DFT results

Q: What does r²SCAN give for the F–vacancy complex (F$_{\mathrm{O}}$–v$_{\mathrm{Si}}$) in α-quartz silicon dioxide (charge state -3)?
A: The Bader atomic charge at a single O site (distance to defect centre: 0.8 Å) is -1.61 e, the average partial charge from Bader analysis of 2 silicon atoms 1.7 Å away from the defect center is 3.22 e, the Bader atomic charge at a single O site (distance to defect centre: 2.0 Å) is -1.60 e, the Bader atomic charge at a single O site (distance to defect centre: 2.5 Å) is -1.60 e, the Bader atomic charge at a single O site (distance to defect centre: 2.6 Å) is -1.62 e and the Bader atomic charge at a single O site (distance to defect centre: 2.9 Å) is -1.62 e.

Task: estimate the r2SCAN on r2SCAN+rVV10 geometries result for reacted SOCl2 (split into OS (on Al and Ru) and 2 × Cl (on Al and Ru)) on clean (110)-oriented RuAl surface (adsorbate coverage of 1.00 per nm²) (remark: other products may be lower).
Answer: work function (WF) of the surface with the adsorbed species 4.97 eV